With hybrid DFT (HSE06), we obtain for the W_Hf–Sc_Hf complex in m-hafnia (remark: shallow levels aren't counted) a q_max (most positive stable charge) of 2 e and a lowest stable q of -2 e.